V_O near the orthorhombic Hf0.5Zr0.5O2(100)/amorphous Al2O3 interface, 4.6 Å into the orthorhombic Hf0.5Zr0.5O2 from interface 2, at a site bonded to 1 Hf + 2 Zr by HSE06 (remark: one site in one model; a metastable level; this method missed its lab check; includes rebonding) => vertical level above valence band of orthorhombic Hf0.5Zr0.5O2 (charge -1 to -2) 5.85 eV, relaxation energy after the vertical transition (charge -1 to -2) 0.79 eV, vertical level above valence band of orthorhombic Hf0.5Zr0.5O2 (charge -2 to -1) 4.12 eV, relaxation energy after the vertical transition (charge -2 to -1) 0.94 eV, mass-weighted displacement ΔQ between the charge states (-1/-2) 6.3 amu^½ Å